Simulation summary

orthorhombic KVCl5 in Imm2, orthorhombic
functional: r2SCAN+U+rVV10
other spins edge below the valence band top: 0.39 eV
other spins edge above the conduction band bottom: 0.76 eV

Fr2LiCeBr6 in Fm-3m
functional: r2SCAN+U
other spins edge below the valence band top: 1.31 eV
other spins edge above the conduction band bottom: 0.89 eV

C18H20MnN4O8 in P-1
functional: r2SCAN+rVV10
other spins edge below the valence band top: 2.23 eV
other spins edge above the conduction band bottom: 0.01 eV

trigonal RbNiCoCl6 in P312, trigonal
functional: r2SCAN+U+rVV10
other spins edge below the valence band top: 0.27 eV
other spins edge above the conduction band bottom: 0.00 eV

tetragonal mercury cobalt thiocyanate (HgCo(SCN)4) in I-4, tetragonal
functional: r²SCAN
other spins edge below the valence band top: 0.45 eV
other spins edge above the conduction band bottom: 0.42 eV

hexagonal gadolinium trichloride
functional: r²SCAN
other spins edge below the valence band top: 0.00 eV
other spins edge above the conduction band bottom: 1.06 eV

monoclinic MnPdAsO6 in C2/c, monoclinic
functional: r2SCAN+U
other spins edge below the valence band top: 0.23 eV
other spins edge above the conduction band bottom: 1.27 eV

tetragonal Rb3NiO2 in P42/mnm, tetragonal
functional: r2SCAN+rVV10
other spins edge below the valence band top: 0.49 eV
other spins edge above the conduction band bottom: 0.47 eV

monoclinic C10H13Cl3CoN4 in Cc, monoclinic
functional: r2SCAN+rVV10
other spins edge below the valence band top: 0.30 eV
other spins edge above the conduction band bottom: 0.70 eV

rhombohedral Li3Ce3USe8 in R-3m, rhombohedral
functional: r2SCAN+rVV10
other spins edge below the valence band top: 1.37 eV
other spins edge above the conduction band bottom: 0.67 eV

Li2MgFeF6 in P1
functional: r2SCAN+U
other spins edge below the valence band top: 1.91 eV
other spins edge above the conduction band bottom: 0.27 eV

K3La2CeO6 in C2/m
functional: r2SCAN+U
other spins edge below the valence band top: 2.95 eV
other spins edge above the conduction band bottom: 0.06 eV

trigonal FeAmTeO6 in P-31c, trigonal
functional: r2SCAN+U
other spins edge below the valence band top: 1.37 eV
other spins edge above the conduction band bottom: 1.60 eV

monoclinic Lu5Tc2O12 in C2/m, monoclinic
functional: r²SCAN
other spins edge below the valence band top: 0.07 eV
other spins edge above the conduction band bottom: 0.45 eV

Na2PbUCl8 in P2/m
functional: r2SCAN+U
other spins edge below the valence band top: 0.04 eV
other spins edge above the conduction band bottom: 1.06 eV

monoclinic Ge2VO6 in C2/c, monoclinic
functional: r2SCAN+U
other spins edge below the valence band top: 1.59 eV
other spins edge above the conduction band bottom: 0.74 eV